First-principles data

| compound | symmetry | system | method | remark | result |
|---|---|---|---|---|---|
| Ga4NP2As | Cm | +2.4% biaxial strain in the (001) plane, other dimensions held | DFT (r2SCAN) | - | energy relative to the unstrained cell 14.32 meV/atom; mean in-plane stress, positive in tension 4.964 GPa |
| Cu2O | Pn-3m | -1.5% uniaxial strain along [110] | DFT (r2SCAN) | - | energy relative to the unstrained cell 0.186 meV/atom; uniaxial stress, positive in tension -0.308 GPa |
| Al2PBi | I-42d | +3% uniaxial strain along [001], other dimensions held | DFT (r2SCAN) | - | energy relative to the unstrained cell 6.862 meV/atom; uniaxial stress, positive in tension 2.848 GPa |
| digallium pentatelluride (Ga2Te5) | I4/m, No. 87 | (001) in-plane biaxial strain of +2.4% | PET-MAD-S 1.6 (machine-learned potential) | - | energy relative to the unstrained cell 3.622 meV/atom; mean in-plane stress, positive in tension 0.689 GPa |
| Cs2CoS2F | P-3m1, No. 164 | +2.25% [0001] uniaxial strain, lateral dimensions fixed | PET-OMAD-S (machine-learned potential) | - | energy relative to the unstrained cell 3.441 meV/atom; uniaxial stress, positive in tension 2.310 GPa |
| MgCd3SeTe3 | R3m, No. 160 | sheared by +2.4% between the [11-20] and [0001] axes | r2SCAN+D4 | - | energy relative to the unstrained cell 0.724 meV/atom; shear stress 0.296 GPa |
| Ga3AlN4 | P3m1 | +1.2% biaxial strain in the (0001) plane | PET-MAD-S 1.6 (machine-learned potential) | - | energy relative to the unstrained cell 4.270 meV/atom; mean in-plane stress, positive in tension 5.035 GPa |
| Ga2AlP2As | I-4m2, No. 119 | (001)-plane biaxial strain: -2.25%, cell clamped out of plane | DFT (r2SCAN) | - | energy relative to the unstrained cell 14.01 meV/atom; mean in-plane stress, positive in tension -4.813 GPa |
| carbon (C) | R-3m, No. 166 | sheared by +2.4% between the [1-100] and [0001] axes | r2SCAN+rVV10 | doubtful: the cell may not be fully relaxed | energy relative to the unstrained cell -0.122 meV/atom; shear stress -0.101 GPa |
| cubic calcium hexafluorozirconate | - | (001) in-plane biaxial strain of +1.6% | DFT-PBEsol | - | energy relative to the unstrained cell 4.688 meV/atom; mean in-plane stress, positive in tension 2.303 GPa |
| Mg2STe | P3m1, No. 156 | (0001) in-plane biaxial strain of +2.25% | rSCAN | - | energy relative to the unstrained cell 6.231 meV/atom; mean in-plane stress, positive in tension 1.631 GPa |
| Ga3NP2 | Imm2, No. 44 | (001)-plane biaxial strain: +1.6%, cell clamped out of plane | MACE-MPA-0+D3(BJ) (machine-learned potential) | - | energy relative to the unstrained cell 4.687 meV/atom; mean in-plane stress, positive in tension 2.707 GPa |